First-principles data

DFT-PBEsol predicts that an O vacancy in a stack of amorphous Ta₂O₅ sandwiched between TiN(001) electrodes (at interface 1, 2.1 Å away from the last atomic plane of the electrode, bonded to 2×Ta and 1×Ti, 8.6×10¹³ cm⁻²) (remark: one site in one model) has a defect-induced gain in Bader electrons of the electrode of 0.20.
HISS + transition-state theory with a kT/h prefactor predicts that regular Ga-O bonding site near the all-amorphous interface of Al₂O₃ on InGa₃Zn₂O₈ (0.9 Å into the amorphous InGa3Zn2O8 from interface 2, total charge 0, reaction: Ga-O + H2 → Ga-H + H-O) (remark: one path at one site in one model; not checked against measurements) has a base-10 logarithm of the zero-point-corrected forward rate in s⁻¹ at 125 °C of -0.3, a base-10 logarithm of the zero-point-corrected forward rate in s⁻¹ at 400 °C of 5.3, a base-10 logarithm of the reverse rate constant (s⁻¹) including zero-point energy at 125 °C of 8.7 and a base-10 logarithm of the reverse rate constant (s⁻¹) including zero-point energy at 400 °C of 10.6.
LAK on r²SCAN geometries gives a Zn atom (bonded to 4 O and 1 H; to 4 O without the defect; 1.82 Å from the defect) at interstitial H (charge -1; as H on metal; nearest metals Ga at 1.7 Å, Zn at 1.8 Å, Zn at 2.6 Å, In at 3.0 Å and Ga at 3.1 Å) in melt-quenched amorphous InGaZnO₄ (quench rate 270 K/ps) (remark: such values missed their lab check; a learned potential made the glass; usually not the lowest form at this charge) a ⁶⁷Zn C_Q of 20.5 MHz.
DFT-HSE06 predicts that an iron interstitial (Feᵢ) in baddeleyite-type hafnium oxide (charge +3, spin 3/2, about Ci symmetry, nucleus: Hf with 7 O at 2.03 to 2.23 Å, 3.01 Å from the atom with the most spin, mean of 2 alike) (remark: hardly checked against measurements for such a metal; the isotropic part lacks core polarization) has a principal component of A(¹⁷⁷Hf) with the smallest absolute value of 4.02 MHz, a ¹⁷⁷Hf HFC principal value Aii (second largest in magnitude) of 4.31 MHz and a ¹⁷⁷Hf A-tensor eigenvalue of largest magnitude of 5.25 MHz.
DFT (LDA) gives the polar Pca2₁ phase of HfO₂ with 12.5 cat.% La and 12.5 cat.% Ta (unstressed, one Hf₂₄La₄Ta₄O₆₄ special quasi-random structure, single-domain, long axis labelled 1, positive 3 along the polarization relative to the fluorite parent phase) (remark: not checked against measurements; uncertain, as one strain is very soft) a piezoelectric charge constant d33 of -6.2 pm/V, a piezoelectric charge constant d31 of -2.7 pm/V, a piezoelectric charge constant d32 of 0.0 pm/V, a piezoelectric charge constant d15 of -2.4 pm/V and a piezoelectric charge constant d24 of 10.3 pm/V.
DFT-HSE06 gives a substitutional niobium impurity (Nb_Si) in c-silicon (charge 0, spin 1/2, about D2d symmetry, nucleus: Si with 4 Si at 2.35 to 2.36 Å, 7.7 Å from the atom with the most spin, mean of 8 alike) (remark: the isotropic part lacks core polarization) a ²⁹Si isotropic hf coupling (Axx + Ayy + Azz)/3 of -0.98 MHz and an A_dip(²⁹Si) (A∥ = A_iso + 2A_dip) of 0.07 MHz.
ωB97M-V//ωB97X-D3(BJ) predicts that gaseous CF3OCH3 (name: methyl trifluoromethyl ether) (remark: not checked against measurements) has an adiabatic electron affinity (optimised anion fragmented but still loosely held together) of 0.47 eV.
RPBE//rev-vdW-DF2 gives the reaction HI* + F* → HF* + I* on Ru(0001) (remark: a lower minimum lies just before the saddle; the top lies below the separated reactants or products) a barrier height from the separately adsorbed reactants of -0.08 eV.
B3LYP-D4/C-PCM gives the first transition state in the aqueous cleavage of the Si-Ge bond of Si(OSiH3)2(GeH3)-GeH3 (a cluster model of SiGe under its native oxide) by F⁻ (3 further explicit waters, etchant at 1 mol/L, associative path; at this point: Si-F forms) a Si–Ge_LG distance (LG: leaving group) of 2.387 angstrom, an absolute value of the imaginary frequency of 58 cm^-1, a bond-forming Si–F distance of 2.176 angstrom and a forming bond–leaving group bond angle of 80 °.
transition-state theory on r²SCAN+rVV10 gives the reaction Si-O + HBr → Si-Br + H-O of one molecule with one Si-O bond in p-OSG (SiCOH) with 2 CH3 per 3 Si (cell composition Si₂₇C₁₈O₄₅H₅₄) (scissile bond 1.63 Å, one site picked for low product energy, Si reaction center bound to 3 O and 1 C, departing O bound to 2 Si at 151° from the scissile bond) (remark: not checked against measurements; the glass is a bond-switching model; rough, as the saddle's unstable mode wasn't resolved; no tunnelling or back reaction) a base-10 logarithm of the ZPE-inclusive rate prefactor in s⁻¹ at 25 °C of 10.5, a log10 of the rate constant in s⁻¹ from the pre-reaction complex at 400 °C of 2.3, a log10 of the number of reactions per bond per second at 400 °C when equilibrated with the gas at 1 bar of -2.3, a base-10 logarithm of the ZPE-inclusive rate prefactor in s⁻¹ at 400 °C of 11.2, a log10 of the rate constant in s⁻¹ from the pre-reaction complex at 900 °C of 6.3 and a log10 of the number of reactions per bond per second at 900 °C when equilibrated with the gas at 1 bar of 0.8.
LAK on r²SCAN geometries predicts that an O atom (neighbours Ga at 1.85 Å (which has 5 O), Zn at 2.06 Å (5 O), In at 2.11 Å (4 O), In at 2.20 Å (6 O); 3.52 Å from the defect) at an O vacancy holding one H (charge 0; as H on metal; the missing O was bonded to 3 In; nearest metals In at 2.0 Å, In at 2.1 Å, In at 2.1 Å, Ga at 3.5 Å and In at 3.8 Å) in amorphous mixed oxide of indium, gallium and zinc in the atomic proportions 3:1:1 (remark: a learned potential made the glass; it may ionize in a larger cell; this form is never the stable one in HSE06) has a s-channel spin population in the atom's projector augmented-wave sphere of 0.011 electrons and a p spin population ρp inside the atom's PAW sphere of 0.084 electrons.
r²SCAN-D4//ωB97X-D3(BJ) gives the vapor-phase elimination of atomic O from ReO(NH₂) to give Re(NH₂) (remark: not checked against measurements) a ΔE_diss(0 K) of 7.24 eV.
HISS + transition-state theory with r²SCAN prefactors predicts that interstitial hydrogen in amorphous In₂O₃ (sample mean) (remark: a learned potential made the glass; the activation energy is too high, to judge by measurements) has a log₁₀(D / cm² s⁻¹) at 100 °C for EF = E_CBM, including trapping at q = -1 of -19.1, a log₁₀(D / cm² s⁻¹) at 200 °C for EF = E_CBM, including trapping at q = -1 of -15.3, a log₁₀(D / cm² s⁻¹) at 300 °C for EF = E_CBM, including trapping at q = -1 of -12.9 and a log₁₀(D / cm² s⁻¹) at 400 °C for EF = E_CBM, including trapping at q = -1 of -11.2.
B2GP-PLYP-D3(BJ)//ωB97X-D3(BJ) gives the gas-phase dissociative electron attachment e⁻ + MnH2 → MnH + H⁻ (remark: not checked against measurements; a ground state's spin is unsure) a thermochemical threshold at 0 K of 2.41 eV.
HSE06-D3(BJ)//r²SCAN+rVV10 gives an inhibitor layer of butylphosphonic acid (bound by BuPO3H2 → PC4H10O3* + H*) on AlN(0001) with every outermost Al atom capped, 75% by NH₂ and 25% by NH₃ (supercell area of 1.00 nm²) (remark: r2SCAN+rVV10 missed its lab check on layers' densities and losses; the polar slab has an unscreened field; this layer may not form) a maximum coverage before sites run out or added molecules gain over 0.5 eV less than the first of 4.0 molecules per nm².
TASK on r²SCAN+rVV10 geometries gives a shorted capacitor of tetragonal (P4mm) KNbO3 (001) between SrO-ended SrNbO3(001) electrodes (17 cation planes thick, ending in NbO2, cubic perovskite SrNbO3 strained to fit the film, abrupt single-domain model) (remark: not checked against measurements; sensitive to the k-mesh; carriers spilled into the film in r2SCAN+rVV10, so barriers and fields reflect a pinned band edge, not the interface; rough, as the potential in the film isn't linear) a normal component of the electric field within the film (negative if directed against the polarisation) of 0.3 MV/cm.
PBEsol ΔSCF on r²SCAN+rVV10 geometries gives a C atom (bonded to 2 H, N and C; one of 3 alike) of intact adsorbed NEt3 on bare TiN(100) (coverage 0.86 per nm²) (remark: its lab check passed, but had no case like this; the hole is probably overscreened in this small cell) a C 1s core-level binding energy relative to EF (calibrated against one experimental peak) of 287.04 eV.
scalar-relativistic PBE0 predicts that a free pair of neutral antimony and platinum atoms (b = 0 trajectory on the lowest electronic state found, as a function of relative translational energy) (remark: not checked against measurements) has a minimum internuclear distance at a collision energy of 300 eV of 1.015 angstrom, a minimum internuclear distance at a collision energy of 1000 eV of 0.761 angstrom and a minimum internuclear distance at a collision energy of 3000 eV of 0.561 angstrom.
DFT-r2SCAN gives H trapped at a vacancy of Si in VSi2 (space group P6222) (remark: not checked against measurements) a common logarithm of the vacancy content per matrix atom that puts half of the H in H–vacancy complexes at 100 °C of -15.0, a common logarithm of the vacancy content per matrix atom that puts half of the H in H–vacancy complexes at 400 °C of -8.6 and a common logarithm of the vacancy content per matrix atom that puts half of the H in H–vacancy complexes at 800 °C of -5.7.
PBE0-D3(BJ) predicts that the gas-phase reaction Ga(NEt2) → Ga + NEt2 has a d_reactant(Ga-N), leaving ligand of 1.894 angstrom, a Wiberg-Mayer bond order to the leaving group (total) of 1.05, a relaxed bond force constant k_relaxed for the bond that dissociates of 251 N/m, a Bader charge of the leaving ligand in the reactant of -0.57 e and an electronic dissociation energy to unrelaxed fragments of 303 kJ/mol.
DFT-r2SCAN predicts that Al_Hf in an amorphous-HfO₂ stack with Ti₃AlC(001) electrodes on both sides (site in the amorphous HfO₂ film with 7 O bonds, 9.1 Å from the electrode's outermost plane at interface 2, 7.2×10¹³ cm⁻²) (remark: one site in one model; the oxide holds a little charge at the Fermi level) has a charge state of the defect when the electrode sets the Fermi level of -1 e.
r²SCAN+rVV10 on rev-vdW-DF2 geometries gives an ordered monolayer of the carboxylic acid C13H26O2 (R-COOH → RCOO* + ½ H2, R = dodecyl) on bare Cu(100) (3.94 molecules per nm², 1 per cell) (remark: this kind of calculation missed its lab check; such changes were mostly too negative) a change in work function after coating (Δφ) of -0.94 eV.
B2GP-PLYP-D3(BJ)//ωB97X-D3(BJ) gives the gas-phase ion-pair formation e⁻ + RhCp(CO)(PMe3) → RhCp(PMe3)⁻ + CO⁺ + e⁻ (remark: not checked against measurements) a thermochemical threshold at 0 K of 16.03 eV.
transition-state theory on optB88-vdW//r²SCAN+rVV10 gives the reaction MoOCl4 → MoOCl3* + Cl* at a full inhibitor layer of butylphosphonic acid (bound by BuPO3H2 → PC4H10O3* + ½ H2; 5.9 per nm²), less one molecule per cell, on clean Mo(110) surface (lateral cell area 1.54 nm², under 10 Pa of gas) (remark: not checked against measurements; a product has no bond to the surface, and might desorb; each molecule is taken to wait as the bound ion; from a constrained structure, not a true saddle; the adsorbed precursor is ionized, so this holds only at about one per cell; the inhibitors move aside, over an unknown barrier; the product can fall back, so it assumes a further step that takes 1 s; the reference layer relaxed to a lower form; the top may be a constrained point on the way into the layer; with estimated vibrations) a log10 of the site-normalised net rate (s⁻¹) at 250 °C, parallel reactions not considered of -6.0, a log10 of the site-normalised net rate (s⁻¹) at 400 °C, parallel reactions not considered of -4.4 and a log10 of the site-normalised net rate (s⁻¹) at 550 °C, parallel reactions not considered of -3.8.